First-principles data

Task: estimate the DFT (r2SCAN) result for Ti2C in Pnma, #62.
Answer: ΔEf -0.7 eV atom⁻¹

Q: What does r²SCAN+rVV10 give for a MgI2/MoTe2 van der Waals heterostructure?
A: The binding energy per unit area is 12.0 meV Å⁻², the separation between the two sheets is 3.90 Å and the interface dipole is -0.104 eV.

Task: estimate the r²SCAN+rVV10 result for a tetragonal Sn(101)/B2 HoMg(110) junction.
Answer: ideal work of separation (W_sep) 2.11 J m-2, shortest distance across the interface 2.89 Å and contact potential difference Φ(Sn) − Φ(HoMg) 0.333 eV

Q: What does r²SCAN+rVV10 give for an orthorhombic Co2Si(100)/bcc W(110) junction, coincidence cell 2?
A: The ideal work of separation (W_sep) is 5.57 J m-2, the shortest distance across the interface is 2.31 Å and the contact potential difference Φ(Co2Si) − Φ(W) is -0.906 eV.

Q: What does r²SCAN+rVV10 with HSE06 band edges give for R-3m B6As(0001) on Fm-3m CaTe(100), fit 2?
A: The Ev(B6As) - Ev(CaTe) is -0.477 eV and the Ec(B6As) - Ec(CaTe) is 0.890 eV.

Task: estimate the r²SCAN+rVV10 with HSE06 band edges result for the cubic RbAu(110)/cubic BaSnO3(110) interface.
Answer: Ev(RbAu) - Ev(BaSnO3) 2.69 eV and Ec(RbAu) - Ec(BaSnO3) 0.282 eV

Q: What does r²SCAN+rVV10 with HSE06 band edges give for the hexagonal BeO(11-20)/rhombohedral BaTiF6(11-20) interface?
A: The Ev(BeO) - Ev(BaTiF6) is 2.85 eV and the Ec(BeO) - Ec(BaTiF6) is 5.81 eV.

Task: estimate the r²SCAN+rVV10 result for an orthorhombic La3TaO7(110)/tetragonal BaS3(101) junction.
Answer: ideal work of separation (W_sep) 1.21 J m-2, shortest distance across the interface 2.47 Å and interface dipole -1.46 eV

Task: estimate the r²SCAN+rVV10 result for Rb2HfS3 in Pnma, #62.
Answer: adhesion energy per unit area on Ag(001) calculated with r2SCAN+rVV10 0.51 J m-2, r2SCAN+rVV10 interfacial energy with Ag(001) 1.11 J m-2 and r2SCAN+rVV10 wetting ratio with Ag(001) 0.20

Q: What does a dielectric-dependent hybrid + spin-orbit coupling give for a β-(AlxGa1−x)2O3 (x = 0.375)/β-Al1.25In0.5Ga0.25O3 heterostructure, coherently strained to (001)-oriented β-Ga2O3 (remark: this method failed a lab check: barrier for holes)?
A: The Ev(β-Al0.75Ga1.25O3) - Ev(β-Al1.25In0.5Ga0.25O3) is 0.0339 eV.

Q: What does r²SCAN+rVV10 give for P-4m2 InGaP2(112) [zincblende (110)] on Fm-3m Rb2Se(110)?
A: The ideal work of separation (W_sep) is 0.719 J m-2, the shortest distance across the interface is 2.64 Å and the interface dipole is 2.35 eV.

Q: What does r²SCAN+rVV10 with HSE06 band edges give for Pnma GeS(100) on R-3m RbSmO2(10-11) (remark: 4f levels left out)?
A: The Ev(GeS) - Ev(RbSmO2) is 1.70 eV and the Ec(GeS) - Ec(RbSmO2) is -1.50 eV.

Task: estimate the r²SCAN+rVV10 with HSE06 band edges result for the Bi(01-12)/ML InSe contact (remark: this method failed a lab check: a barrier's change between two contacts, against spectra).
Answer: Ec − EF at the interface 0.162 eV and EF − Ev at the interface 2.25 eV

Task: estimate the r²SCAN+rVV10 result for a cubic LaAlO3(110)/zinc-blende ZnTe(110) junction.
Answer: ideal work of separation (W_sep) 0.431 J m-2, shortest distance across the interface 1.95 Å and interface dipole -0.600 eV

Q: What does DFT (r2SCAN) give for Cr/AlGaAs2(001)?
A: The γ_int is 1.67 J m-2.

Q: What does r²SCAN+rVV10 give for a hexagonal Hf(0001)/hexagonal Zr(0001) junction?
A: The ideal work of separation (W_sep) is 4.09 J m-2, the shortest distance across the interface is 3.14 Å and the contact potential difference Φ(Hf) − Φ(Zr) is 0.158 eV.